Computed values

Formula, Space group, Theory, Result, experiment
cubic AcPdSb (actinium palladium antimonide), "F-43m, No. 216", r²SCAN, theoretical density 8.73 g/cm^3; energy above the lowest-energy combination of other phases 98 meV/atom; cohesive energy (E_coh) 4.55 eV/atom, -
CaCu4In, F-43m, r²SCAN, theoretical density 7.32 g/cm^3; energy above the lowest-energy combination of other phases 22 meV/atom; cohesive energy (E_coh) 3.53 eV/atom; density of states at the Fermi level 0.45 per eV per atom, -
monoclinic ordered Sr0.5Ca0.5SiN2, "Pc, No. 7", r²SCAN, theoretical density 3.82 g/cm^3; cohesive energy (E_coh) 5.41 eV/atom, -
monoclinic MgMn2N2 (magnesium manganese nitride), "C2/m, No. 12", r2SCAN+rVV10, theoretical density 5.03 g/cm^3; energy above the lowest-energy combination of other phases 65 meV/atom; cohesive energy (E_coh) 4.35 eV/atom; density of states at the Fermi level 0.31 per eV per atom, -
La13Mn2Ag4, Immm, r²SCAN, theoretical density 6.31 g/cm^3; energy above the lowest-energy combination of other phases 87 meV/atom; cohesive energy (E_coh) 3.66 eV/atom; density of states at the Fermi level 1.21 per eV per atom, -
monoclinic RbSbTe2, "C2/c, No. 15", r2SCAN+rVV10, theoretical density 4.49 g/cm^3; energy above the lowest-energy combination of other phases 28 meV/atom; cohesive energy (E_coh) 2.74 eV/atom, -
tetragonal Cr2Rh4ZnGe (chromium rhodium zinc germanide), "P4/mmm, No. 123", PBE, theoretical density 9.85 g/cm^3; energy above the lowest-energy combination of other phases 2 meV/atom; cohesive energy (E_coh) 4.79 eV/atom; density of states at the Fermi level 0.43 per eV per atom, -
low-temperature LaIr2Si2, -, PBE, theoretical density 10.82 g/cm^3; energy above the lowest-energy combination of other phases -79 meV/atom; cohesive energy (E_coh) 6.64 eV/atom; density of states at the Fermi level 0.40 per eV per atom, -
hexagonal SrSi2 (strontium disilicide), "P63/mmc, No. 194", r²SCAN, theoretical density 3.46 g/cm^3; energy above the lowest-energy combination of other phases 46 meV/atom; cohesive energy (E_coh) 4.09 eV/atom; density of states at the Fermi level 0.35 per eV per atom, SrSi2 (phase not stated): density = 3.35 g/cm³ (cubic)
tetragonal intermetallic ThInSn, "I41/amd, No. 141", PBE, theoretical density 9.22 g/cm^3; energy above the lowest-energy combination of other phases 19 meV/atom; cohesive energy (E_coh) 4.37 eV/atom; density of states at the Fermi level 0.74 per eV per atom, -
tetragonal Mn3Sb (manganese antimonide), "I4/mmm, No. 139", PBE, theoretical density 8.41 g/cm^3; energy above the lowest-energy combination of other phases 100 meV/atom; cohesive energy (E_coh) 3.51 eV/atom; density of states at the Fermi level 0.60 per eV per atom, -
tetragonal SnF4 (stannic fluoride), "I4/mmm, No. 139", r2SCAN+rVV10, theoretical density 5.11 g/cm^3; energy above the lowest-energy combination of other phases -556 meV/atom; cohesive energy (E_coh) 4.08 eV/atom, "density = 4.78 g/cm³ (292 K), cohesive energy = 3.69 eV per atom (heats of formation)"
Li13Pd3, P4/mmm, r²SCAN, theoretical density 2.66 g/cm^3; energy above the lowest-energy combination of other phases 11 meV/atom; cohesive energy (E_coh) 2.25 eV/atom; density of states at the Fermi level 0.28 per eV per atom, -
ScHf3N5, Cm, r²SCAN, theoretical density 9.39 g/cm^3; energy above the lowest-energy combination of other phases 3 meV/atom; cohesive energy (E_coh) 7.21 eV/atom, -
tetragonal Li2ZnSiS4, "I-4, No. 82", r²SCAN, theoretical density 2.53 g/cm^3; energy above the lowest-energy combination of other phases -24 meV/atom; cohesive energy (E_coh) 3.81 eV/atom, -
Ta2Ni2In, P4/mbm, r²SCAN, theoretical density 12.89 g/cm^3; energy above the lowest-energy combination of other phases 97 meV/atom; cohesive energy (E_coh) 5.68 eV/atom; density of states at the Fermi level 0.53 per eV per atom, -
NaTl2, P6/mmm, r²SCAN, theoretical density 8.43 g/cm^3; energy above the lowest-energy combination of other phases 23 meV/atom; cohesive energy (E_coh) 1.85 eV/atom; density of states at the Fermi level 0.50 per eV per atom, -
CsAgBr2, Cmcm, PBE, theoretical density 4.63 g/cm^3; energy above the lowest-energy combination of other phases 15 meV/atom; cohesive energy (E_coh) 2.59 eV/atom, -
rhombohedral MnTcO3 (manganese technetium oxide), "R32, No. 155", r2SCAN+U, theoretical density 5.88 g/cm^3, -
RuTe2, Pa-3, PBEsol, theoretical density 9.13 g/cm^3; density of states at the Fermi level 0.04 per eV per atom, density = 9.066 g/cm³ (pyrite)
cubic rubidium tetrahydridoborate, "F-43m, No. 216", r²SCAN, theoretical density 2.00 g/cm^3; energy above the lowest-energy combination of other phases -120 meV/atom; cohesive energy (E_coh) 3.16 eV/atom, "RbBH4 (cubic, Fm-3m): density = 1.92 g/cm³"
Fe2WO6, Fdd2, r2SCAN+U, theoretical density 6.26 g/cm^3; energy above the lowest-energy combination of other phases 155 meV/atom, -
cubic Ba2MnF6 (barium manganese fluoride), "Fm-3m, No. 225", PBE, theoretical density 5.09 g/cm^3; energy above the lowest-energy combination of other phases 145 meV/atom; cohesive energy (E_coh) 4.85 eV/atom, -
rhombohedral intermetallic SmAg4In, "R3m, No. 160", r²SCAN, theoretical density 9.40 g/cm^3; density of states at the Fermi level 0.155 per eV per atom, -